Simulation summary

1. ZnNi3Ti2 (space group P-3m1), (10-13)-oriented surface, non-spin-polarized: GGA-PBEsol surface energy 2.1 J/m²
2. Bi3ScO6 (space group R-3), (11-20) surface: r²SCAN surface energy 0.3 J/m²
3. Ca2PH (space group R-3m), (0001)-oriented surface: r²SCAN (remark: may be polar) surface energy 0.8 J/m²
4. orthorhombic Ni2Ge, (013)-oriented surface, non-spin-polarized: r²SCAN surface energy 1.5 J/m²
5. Ca3TeO6 (space group R-3), (11-20)-oriented surface: r²SCAN surface energy 1.2 J/m²
6. Tl2RbGeS3 (space group C2/m), (11-1)-oriented surface: r2SCAN+rVV10 surface energy 0.2 J/m²
7. orthorhombic perovskite UNaO3, (100)-oriented surface: r²SCAN surface energy 1.1 J/m²
8. Tl-1212 Cu2CaSr2TlO7, (112)-oriented surface: r²SCAN surface energy 1.1 J/m²
9. Al3ZnIr4 (space group Pmmm), (001)-oriented surface: r²SCAN surface energy 2.2 J/m²
10. BaTe2 (space group I4/mcm), (101)-oriented surface: r²SCAN surface energy 0.4 J/m²
11. Bi2Ba3TeO9 (space group P-3c1), (10-11)-oriented surface: r²SCAN (remark: perhaps lowered by a distortion) surface energy 0.7 J/m²
12. SnNiMgO4 (space group P4_122), (001)-oriented surface: r²SCAN (remark: may be polar) surface energy 1.6 J/m²
13. In4Nd3Li2 (space group C2/m), (110)-oriented surface: r²SCAN surface energy 0.9 J/m²
14. SnZnAg2Se2S2 (space group C2), (100)-oriented surface: r2SCAN+rVV10 surface energy 0.6 J/m²
15. Au2Ta (space group P6/mmm), (11-20)-oriented surface: r²SCAN surface energy 1.9 J/m²
16. Cs2SiO2S (space group C2/m), (11-1) surface: r2SCAN+rVV10 surface energy 0.2 J/m²
17. Ru6NiTa5 (space group Immm), (112)-oriented surface, non-spin-polarized: r²SCAN surface energy 2.5 J/m²
18. GaNbZr (space group I4/mmm), (001)-oriented surface: r²SCAN surface energy 1.6 J/m²
19. ordered Cd0.5Zn0.5Te0.5Se0.5 (space group R3m), (01-15)-oriented surface: r2SCAN+rVV10 (remark: may be polar) surface energy 0.6 J/m²
20. BeCaSbH (space group P3m1), (01-12)-oriented surface: r²SCAN surface energy 0.8 J/m²
21. ScCuSi (space group Pnma), (210) surface: r²SCAN surface energy 1.5 J/m²
22. Sn3CuZr5 (space group P6_3/mcm), (10-10)-oriented surface: r²SCAN surface energy 1.4 J/m²
23. ordered Mg0.5Cd0.5SiP2 (space group I-4), (102)-oriented surface: r²SCAN surface energy 0.9 J/m²
24. Tl4SeI2 (space group Pbam), (011)-oriented surface: r2SCAN+rVV10 surface energy 0.3 J/m²
25. Be3ZnO4 (space group I-42m), (102)-oriented surface: r²SCAN surface energy 1.3 J/m²
26. Bi2Ba5O2 (space group C2/m), (110)-oriented surface: r2SCAN+rVV10 (remark: perhaps lowered by a distortion) surface energy 0.5 J/m²
27. Pt3Si (space group Pnma), (021) surface: r²SCAN surface energy 1.6 J/m²
28. Co4MnGe6 (space group I-42m), (110)-oriented surface: r²SCAN surface energy 1.3 J/m²
29. Zn6Ni6Y (space group Immm), (011)-oriented surface, non-spin-polarized: r²SCAN surface energy 1.6 J/m²
30. DyAg2Al2 (space group P4/nmm), (111) surface: r²SCAN surface energy 1.2 J/m²
31. orthorhombic MoSrO3, (010)-oriented surface: r²SCAN surface energy 1.4 J/m²
32. YAl (space group Pm-3m), (100) surface: r²SCAN surface energy 1.4 J/m²